DFT results

| Compound | Space group | Case | Functional | Remark | Static εr |
|---|---|---|---|---|---|
| Ca3PbS4 | P4/mmm | at 6 GPa | DFT (r2SCAN) | doubtful | 17.2 |
| barium nickel trioxide (BaNiO3) | P63mc | (0001) plane strained biaxially by +2% | DFT (PBEsol) | doubtful | 25.4 |